- a 2-atom Sn cluster on monolayer 1T-PtSe2, lowest form found, unreacted with the surface: HSE06+D3(BJ)//r2SCAN+rVV10 (remark: the same calculation in r2SCAN+rVV10 missed its lab check; the program warned about an electronic state) average adatom–adatom binding energy per atom of the cluster, isolated-adatom reference (positive = attractive) 0.62 eV, binding energy of one atom to the rest of the adsorbed cluster, relative to an isolated adatom (positive if bound) 1.24 eV, cohesive energy per atom of the adsorbed cluster, including its bonding to the surface, vs. free atoms (positive = bound) 2.29 eV
- amorphous Ga2O3, O atom (bonded to 3 Ga; 2.85 Å from the defect) at interstitial H (charge -1; as a hydroxyl; nearest metals Ga at 2.5 Å, Ga at 2.6 Å, Ga at 2.9 Å, Ga at 3.2 Å and Ga at 3.2 Å): HSE06 on r2SCAN geometries (remark: such values missed their lab check; a learned potential made the glass; it may ionize in a larger cell; metals trap two of the electrons) ¹⁷O NMR quadrupolar coupling parameter C_Q 5.01 MHz
- SiC (4H polytype, (000-1) face, H-covered), reaction NH2(g) + H* → NH3(g) (abstraction by a radical) at a surface C atom, computational cell spanning 0.98 nm^2: transition-state theory on HSE06-D3(BJ)//r2SCAN+rVV10 (remark: r2SCAN+rVV10 missed its lab check on barriers) log10(r/s⁻¹) per free site from the gas at 1 Torr and 1100 °C 4.5, log10(r/s⁻¹) per free site from the gas at 1 Torr and 1350 °C 4.6, log10(r/s⁻¹) per free site from the gas at 1 Torr and 1600 °C 4.7
- rhodium in Fm-3m, No. 225, Sb_Rh at the 1/2⟨110⟩ edge dislocation, 1/2⟨110⟩(111) slip system, dislocation line along ⟨112⟩, one defect every 9.3 Å along the dislocation: r2SCAN on PBEsol geometries (remark: this method missed its lab check in other metals) binding energy to the dislocation (positive = attractive) 0.65 eV
- bare Cu(111) slab, surface Cu atom (bonded to 9 Cu, and to O of the adsorbate; 0.1 Å above the adsorbate-free surface's top heavy atom; one of 2 alike) beside the adsorbed product of the step Cu(acac)2 → Cu(acac)* + acac*, coverage 1.14 × 10¹⁴ cm⁻²: r2SCAN ΔSCF on r2SCAN+rVV10 geometries (remark: its lab check passed, but had no case like this; the product may have lower forms) Cu 2p3/2 BE (vs. E_F, one-point calibration to experiment) 932.40 eV, Cu 2p3/2 chemical shift referenced to the substrate's own Cu 2p3/2 line -0.41 eV, initial-state term of ΔE_B(Cu 2p3/2) relative to the substrate line -0.42 eV, final-state (screening) contribution to the Cu 2p3/2 binding energy shift from the substrate line 0.01 eV
- YAG (Y3Al5O12) in Ia-3d, interstitial Cl: DFT-HSE06 (remark: a lower state may be missing; the guest may have taken a host atom's site; this method missed its lab check on levels) ZPL position for hole capture by a center of charge -1 3.22 eV, structural relaxation energy after a defect of charge -1 captures a hole 2.16 eV, peak emission energy E_em for hole capture at charge -1 (if radiative) 1.06 eV, PL FWHM (300 K, hole capture, initial charge -1) 0.88 eV
- wurtzite AlN in P63mc, Zr on Al's site next to a vacancy of Al, charge -1, spin 1/2, about C1 symmetry, nucleus: Al with 4 N at 1.87 to 1.90 Å, 1.87 Å from the atom with the most spin: DFT-HSE06 (remark: the sign means little, as η is near 1) aluminum-27 nuclear quadrupole coupling eQV_zz/h 3.88 MHz, asymmetry parameter η 0.90
- m-zirconia, (Ti_Zr–O_i) defect complex, charge +1, spin 1/2, about C1 symmetry, nucleus: O with 3 Zr at 2.05 to 2.15 Å and 1 O at 2.36 Å, 2.36 Å from the atom with the most spin: r2SCAN on HSE06 geometries eQV_zz/h at the ¹⁷O nucleus 0.93 MHz, Voronoi atomic spin population ρ 0.090 electrons
- amorphous Si3N4 with 4.3 NH2 and 4.3 NH per nm², band of the antisymmetric N-C stretch of CH3 bonded to N (mixed with the rock of CH3 bonded to N; the lower in wavenumber of 2 such; one mode per cell) at the reacting site after the step N-H* + Hf(NMe2)4 → N-Hf(NMe2)3* + HNMe2, 1.2 nm² cell: rev-vdW-DF2 (remark: not checked against measurements; one small patch, and a learned potential made the glass; the product may have lower forms) IR intensity per cell from the dynamic dipole normal to the surface 0.8 km/mol
- the gas-phase dissociative electron attachment e⁻ + RuH(iPr-amd)(CO)2 → RuH(CO)2⁻ + iPr-amd, iPr-amd: N,N'-diisopropylacetamidinato: B2GP-PLYP-D3(BJ)//ωB97X-D3(BJ) (remark: not checked against measurements) 0 K thermochemical limit for the reaction 2.50 eV
- Ta(CH3)3Cl2(ads) on Al3Ta(110) (Al-term., 5.0 C2H5/nm² preadsorbed), periodic surface cell of 1.4 square nanometres: RPBE//rev-vdW-DF2 (remark: the same calculation in rev-vdW-DF2 missed its lab check on clean surfaces) ΔE_ads (negative for stable adsorption) 0.26 eV
- fluorinated α-Al2O3(0001), with 10.2 F per nm², ligand transfer F* + SiCl(CH3)3 → Cl* + SiF(CH3)3, which hands Cl to a top Al atom (originally bonded to 2 O and 2 F), 1.37 nm² cell: HSE06-D3(BJ)//r2SCAN+rVV10 (remark: r2SCAN+rVV10 missed its lab check on barriers; a more strongly bound state lies off this path; the starting site has a lower form) highest overall barrier between any state and a later state, with the desorption step counted 0.88 eV
- diamond cubic silicon in Fd-3m, No. 227, Ni_Si, 1 × 10²⁰ cm⁻³ defects in the -1 charge state, 1 unpaired electron each, excluding scattering by free carriers: HSE06 (partly with r2SCAN force constants) + T-matrix and Boltzmann transport (remark: the same calculation in r2SCAN missed its lab check on dopants that give free carriers; leaves out scattering by the defect's spin or reorientation; rough, as its electronic state depends on the k-points) avg. phonon-defect scattering rate (ΔM only, f = 1 THz) 0.033 ns⁻¹, avg. phonon-defect scattering rate (ΔM only, f = 1.5 THz) 0.19 ns⁻¹, avg. phonon-defect scattering rate (ΔM only, f = 2 THz) 0.75 ns⁻¹, avg. phonon-defect scattering rate (ΔM only, f = 3 THz) 11 ns⁻¹, avg. phonon-defect scattering rate (ΔM only, f = 4 THz) 50 ns⁻¹, avg. phonon-defect scattering rate (ΔM only, f = 6 THz) 26 ns⁻¹
- C_O + H near the interface of amorphous Al2O3 on amorphous InGaZnO4, distance from interface 1 into the amorphous InGaZnO4: 1.2 Å: DFT-HSE06 (remark: one site in one model; one charge is only metastable; the glass itself may hold the carrier; the passivant doesn't stay bonded at the defect; includes a wider rearrangement of the stack; an unsure charge correction; its depth differs with its charge; this method missed its lab check) +7/+6 trap level above the valence band edge of amorphous InGaZnO4 3.51 eV
- silicon dangling bond back-bonded to three silicon atoms near the interface of HfSiO4 with Si(001), 0.5 Å into the Si from interface 2, the lower (001) face of Si against HfSiO4, total charge 0, reaction: Si• + HF → Si-F + H: RPBE (remark: one path at one site in one model; not checked against measurements) ΔE_rxn (separated reactants → separated products) 0.50 eV
- a free-standing (101) film of 6 cation layers cut from tetragonal (P42/nmc) Hf0.5Zr0.5O2, indexed on a 3.6 × 3.6 × 5.2 Å cell, Hf and Zr in alternate planes, with 2 H2O taken up on each face, doped with 1 Sr for Hf and 1 O vacancy per 45 Å² cell, dopants in the second cation layer at the face with the higher vacuum level before doping: r2SCAN+rVV10 (remark: this method missed its lab check; includes a lasting rearrangement of the host) energy of segregation from the centre of the film (negative if favourable) -0.520 eV per Sr
- gaseous GaCl2(hfac), name: dichloro(hexafluoroacetylacetonato)gallium: binary-encounter-Bethe (BEB) theory on Hartree-Fock orbitals with an ωB97M-V threshold (remark: not checked against measurements) electron impact energy at maximum σ_ion 101 eV
- polar orthorhombic (Pca21) Hf0.5Zr0.5O2 with Gd on 12.5% of the cation sites and F on 6.25% of the anion sites, stress-free, one quasi-random Hf14Zr14Gd4O60F4 cell: r2SCAN+rVV10 average Z*_Born(Gd) 4.02 e, average Z*_Born(Hf) 5.17 e, average Z*_Born(Zr) 5.29 e, average Z*_Born(O) -2.60 e, average Z*_Born(F) -1.57 e
- InGaZnO4 quenched into the amorphous state at 3 K ps⁻¹, O atom (neighbours In at 2.03 Å (which has 5 O), In at 2.13 Å (5 O), In at 2.20 Å (6 O); 2.76 Å from the defect) at an O vacancy (charge +2; the missing O was bonded to 1 In and 1 Ga; nearest metals In at 2.3 Å, Zn at 2.9 Å, Ga at 3.1 Å, In at 3.2 Å and In at 3.3 Å), broadened by 1 eV, energy scale aligned to the experimental peak of ZnO: r2SCAN with a full core hole (remark: such values missed their lab check; a learned potential made the glass; includes a lasting rearrangement of the glass) rising-edge energy at 0.25 Mb in the O K-edge absorption spectrum 530.17 eV, intensity-weighted mean energy of the O K-edge absorption (528–548 eV) 538.05 eV, O K-edge NEXAFS peak position (1st of 5) 530.6 eV, energy of the 2nd of 5 peaks in the O K-edge XANES 533.0 eV, position of the 3rd of 5 oxygen K-edge X-ray absorption peaks 536.3 eV, X-ray absorption peak energy E_p (O K edge, 4th of 5 peaks) 538.9 eV
- CdTe (F-43m) with As on 6.25% of the Te sites (9.0×10²⁰ cm⁻³), periodic array of neutral dopants, at the undoped r2SCAN+rVV10 lattice, no spin-orbit coupling: LAK on r2SCAN geometries (remark: not checked against measurements) number of delocalised holes introduced per dopant 1
- single Cr atom adsorbed on Fe(100): r2SCAN+rVV10 (remark: this method missed its lab check on metal adatoms; functionals disagree on its spin) adsorption energy referenced to the isolated gas-phase atom (negative if bound) -2.792 eV
- Ru2Al3 in I4/mmm, No. 139, Ge in solid solution, Δμ_i ≤ 0 and vacancy E_f ≥ 0 as the only bounds on the rich limits, no limits from other compounds: DFT-r2SCAN (remark: this method missed its lab check; this route is in doubt) equilibrium E_a for Ru-vacancy-assisted diffusion from the ground-state site, Ru-rich 8.42 eV, equilibrium activation energy Q for diffusion via Al vacancies in the Ru-rich limit, measured from its lowest-energy site 2.85 eV, equilibrium activation energy Q for diffusion via Ru vacancies in the Al-rich limit, measured from its lowest-energy site 3.38 eV, equilibrium E_a for Al-vacancy-assisted diffusion from the ground-state site, Al-rich 4.18 eV
- HZO in Pc, No. 7, (C_O–Sr_Hf) defect complex, ordered alloy, lowest-energy configuration for each charge state: DFT-r2SCAN (remark: its two charges lie on unlike sites or axes; not checked against measurements) acceptor level (0/-) above E_v 2.38 eV, dε(0/-1)/dP, referenced to the VBM -8 meV/GPa, pressure derivative of the (0/-1) level depth below the conduction-band minimum 21 meV/GPa
- a-InGaO (In:Ga = 1:2), In atom (neighbours O at 2.02, 2.16, 2.18, 2.20, 2.26 and 2.51 Å; nearest metal Ga at 3.11 Å), melt-quench model no. 5, without defects: DFT-r2SCAN (remark: not checked against measurements; a learned potential made the glass) initial-state indium 1s core-electron binding energy minus its mean value in the film without defects 0.07 eV
- ferroelectric orthorhombic hafnium oxide, (Ti_Hf–H_i) defect complex, charge -2, spin 1/2, about C1 symmetry, nucleus: Hf with 7 O at 2.05 to 2.29 Å, 3.39 Å from the atom with the most spin: PBEsol on HSE06 geometries (remark: hardly checked against measurements for such a metal; the electron may be partly the host's own; the isotropic part lacks core polarization) ¹⁷⁷Hf isotropic hyperfine parameter a_iso 7.21 MHz, dipolar ¹⁷⁷Hf hyperfine coupling constant T (A∥ = a_iso + 2T) 0.24 MHz
- elementary step AlH(CH3)2* → Al(CH3)2* + H* on IrAl(110) (Al/Ir termination, PF3 precoverage 2.9 nm⁻²), periodic surface cell of 1.02 square nanometres: optB88-vdW//rev-vdW-DF2 (remark: this method puts whole depositions too far uphill; a bond is so stretched that an adsorbate may be little more than its pieces) ΔE_rxn (species adsorbed separately) -0.14 eV
- a 2-atom Zn cluster on bare GaN(10-10), unreacted with the surface: r2SCAN+rVV10 (remark: this method missed its lab check) E_upright/heaped − E_flat 0.61 eV
- the reaction MoBr4(g) + 10/3 SiH3N(CH3)2(g) → MoSi2(s) + 4/3 SiHBr3(g) + 10/3 CH3NCH2(g) + 6 H2(g): ωB97M(2) with measured sublimation enthalpies and rev-vdW-DF2's formation energy of the solid (remark: the same calculation in ωB97M-V missed its lab check) Δ_rH(298 K) 0.03 eV
- amorphous oxide with a metal composition of In:Ga:Zn = 2:1:3, Ga atom (bonded to 4 O at 1.80 to 1.90 Å), melt-quench model no. 5, without defects: LAK on r2SCAN geometries (remark: such values missed their lab check; a learned potential made the glass) NQCC C_Q for Ga-71 18.9 MHz
- cubic rocksalt (B1) AlN with boron and yttrium substituting 4.17% and 4.17% of the cations, respectively, zero external stress, random alloy modelled by one Al44B2Y2N48 SQS: HSE06 on r2SCAN+rVV10 geometries (remark: the same calculation in r2SCAN+rVV10 missed its lab check) total energy relative to the wurtzite structure 344.3 meV per formula unit
- NH3-mediated Ge–Si bond hydrolysis in Ge(SiH3)2(OH)–SiH3 (SiGe cluster model) in water, 3 extra explicit H2O, [etchant] = 1 M, associative pathway: PBE0-D3(BJ)/SMD//B3LYP-D4 (remark: this method missed its lab check; no saddle was found, so a constrained structure stands in for it) Gibbs energy of the Ge–Si cleavage transition state (TS2) at 25 °C measured from the reactants at infinite separation 116.8 kJ mol⁻¹
- a-InZnO (In:Zn = 1:5), O atom (of a hydroxyl; neighbours Zn at 1.97 Å (which has 5 O), Zn at 2.05 Å (5 O), Zn at 2.09 Å (5 O); H at 0.969 Å; 0.97 Å from the defect) at interstitial H (charge +1; as a hydroxyl; nearest metals Zn at 2.4 Å, Zn at 2.5 Å, Zn at 2.5 Å, Zn at 2.6 Å and Zn at 2.6 Å), broadened by 1 eV, energy scale aligned to the experimental peak of ZnO: r2SCAN with a full core hole (remark: not checked against measurements; a learned potential made the glass; includes a lasting rearrangement of the glass) peak photoabsorption cross section in the single-peaked O K-edge spectrum 1.43 Mb